DFT results

## HfFeIrGa (space group F4̄3m), (110) surface plane, slab thickness = 6.5 Å
DFT (r2SCAN) results
density of states within about 0.2 eV of the Fermi level: 0.697 states/eV per atom
spin polarisation near the Fermi level: -42.68 %
largest spin moment on one atom: 2.663 μB

## Hf₄Ti₂PdSb (space group Pm)
hybrid DFT (HSE06) results
energy of formation: -0.30 eV per atom

## In3AlP2Sb2 (space group Cmm2)
mBJ results
hole mass (harmonic mean over directions): 0.192 m_e

## SrAuAg (space group P-6m2)
MACE-MPA-0 (machine-learned potential) results
shear modulus (Hill average): 13.86 GPa
Young's modulus (Hill average): 37.12 GPa
elastic constant C11: 72.63 GPa
elastic constant C12: 52.95 GPa
elastic constant C13: 21.18 GPa
elastic constant C33: 41.53 GPa

## Rh₂Pt (space group P3̄m1)
SevenNet-l3i5 (machine-learned potential) results
volume: 14.7 Å³ per atom

## LiBa₄Ru₃O₁₂ (space group Im3̄m), neutral O-site vacancy (next to 1 Li and 1 Ru), 40-atom host supercell
HSEsol results
remark: not the ground state; doubtful: the cells may be in different spin or electronic states, so their differences needn't come from the stated change
net spin moment of the cell: 7.966 μB
largest spin moment on one atom: 1.833 μB

## V₂Ru₅Ir (space group Amm2), neutral Ir-site vacancy, 32-atom host supercell
DFT-PBEsol results
density of states within about 0.4 eV of the Fermi level: 1.101 states/eV per atom

## ordered Hg₀.₂Zn₀.₈S (space group I4̄)
DFT (r2SCAN) results
lattice constant a: 8.669 Å
lattice constant c: 5.502 Å

## ordered GaP₀.₃₇₅As₀.₆₂₅ (space group R3m)
HISS results
calculated widest gap near the Fermi level: 2.096 eV
calculated gap between filled and empty levels: 2.096 eV

## Hf₂ZrNb₂S₁₀ (space group P3m1), neutral S-site vacancy (site 6 of 10), 45-atom host supercell
r2SCAN+D3(BJ) results
mean outward shift of the defect site's first shell of neighbours: 0.242 Å
largest shift of a host atom: 0.264 Å

## Pd₅Au₂Zn₂ (space group C2/m), (010) surface plane, slab thickness = 4.0 Å
HISS results
density of states within about 0.2 eV of the Fermi level: 0.258 states/eV per atom

## Fe₂Pd₈Ag (space group C2/m), (100) surface plane, slab thickness = 6.6 Å
EAM (force field) results
surface energy: 1.86 J/m²

## Li₂TiTeO₆ (space group R3), Zn replacing Li (3-fold site), 1 out of 8
DFT (r2SCAN) results
lattice constant a: 5.074 Å
lattice constant c: 13.49 Å
mean distance from the doped site to its 3 nearest neighbours: 1.970 Å
change in volume per atom: 1.780 %

## kesterite-type Cu₂ZnSnSe₄, Mo replacing Cu (site 1 of 2), 1 out of 8
DFT-PBEsol results
substitution energy: 2.25 eV

## Sr2ZnPBi (space group Cmc21)
hybrid DFT (HSE06) results
calculated widest gap near the Fermi level: 0.327 eV
calculated gap between filled and empty levels: 0.327 eV

## Fr₅HF₄ (space group I4/m)
DFT-PBEsol results
mean electron mass: 0.63 electron masses

## CsFe2S3 (space group C2/m)
DFT-PBEsol results
largest spin moment on one atom: 1.842 μB

## Mn₅Ni (space group P6̄2m)
DFT-PBEsol results
lattice constant a: 4.264 Å
lattice constant c: 3.911 Å
density: 8.989 g/cm³
mean distance to the nearest neighbour: 2.417 Å
shortest distance between two atoms: 2.416 Å

## Ru2Ir3Zn (space group P4/mmm), Mn substituting for Ru, 12.5% Mn
PBEsol+DMFT results
largest lasting moment of a d shell in the paramagnet: 1.512 μB
largest instantaneous moment of a d shell: 2.523 μB

## Ba3CaF8 (space group I4/mmm), neutral Ca-on-Ba antisite (site 2 of 2), 24-atom cell, from the pure elements
WC results
defect formation energy: 0.33 eV

## BaScIrO6 (space group P312)
hybrid DFT (HSE06) results
net moment: 0.22 μB per atom

## NbGa (space group I4₁/amd), (001) surface plane, slab thickness = 14.8 Å
hybrid DFT (HSE06) results
remark: doubtful: it includes the strain energy of another functional's geometry
surface energy: 2.37 J/m²

## CdZn₃Se₃Te (space group R3m), Ga replacing Cd, 1 out of 4
PET-MAD-S 1.6 (machine-learned potential) results
substitution energy: 0.47 eV

## Sc2FePt (space group P4/mmm), (110) surface, 9.0 Å film
hybrid DFT (HSE06) results
remark: doubtful: it includes the strain energy of another functional's geometry
surface energy: 0.87 J/m²

## Zr₆MnS₂ (space group P31m), neutral S-site vacancy, 27-atom supercell, elemental reference states
hybrid DFT (HSE06) results
remark: doubtful: it includes the strain energy of another functional's geometry
defect formation energy: 4.81 eV

## LuCu2Si2 (space group I4/mmm), (100) surface, 5.8 Å film
r2SCAN+SOC results
remark: doubtful
density of states within about 0.2 eV of the Fermi level: 0.432 states/eV per atom

## Ta₂Nb₂CN (space group P3m1), (112̄0) surface plane, slab thickness = 9.3 Å
hybrid DFT (HSE06) results
calculated band gap: 0.00 eV

## CuGe2As3 (space group Cc), Si substituting for Ge (site 1 of 2), 1 in 12
PET-OMat-S (machine-learned potential) results
substitution energy: -0.02 eV

## ScHfPt6 (space group P4/mmm)
BEEF-vdW results
density of states within about 0.4 eV of the Fermi level: 0.436 states/eV per atom

## Mg₂Pb₃S₃Se₂ (space group R3m), (112̄0) surface plane, slab thickness = 6.0 Å
AM05 results
calculated smallest direct gap: 0.411 eV

## ordered Hf₀.₇₅Ti₀.₂₅O₂ (space group Immm)
r2SCAN+D3(BJ) results
calculated band gap: 3.04 eV

## CdZnGeO4 (space group I212121)
hybrid DFT (HSE06) results
calculated widest gap near the Fermi level: 3.301 eV
calculated gap between filled and empty levels: 3.301 eV